Crystal  Symmetry  Case  Functional  Calculated band gap [eV]
Li3VS3Se  R3m  -  HSEsol  2.79
(100) Zr₂TiO₆ surface  No. 136  7.1 Å thin film  r2SCAN-L  2.84
Ag₆AsPS₆  No. 146  -  HSE06 hybrid DFT  2.00
(100) ordered Hf₀.₈Ti₀.₂N surface  No. 87  3.5 Å thin film  HSE06 hybrid DFT  0.00
MgZn2Al2  I4/mmm  (100) surface, 5.8 Å film  HSE06 hybrid DFT  0.00
(10-10) SrPdIn surface  No. 189  19.6 Å thin film  HSE06 hybrid DFT  0.00
LiCu₄Zn₄  No. 139  -  HSE03  0.00
CuInSn  No. 129  -  N12  0.00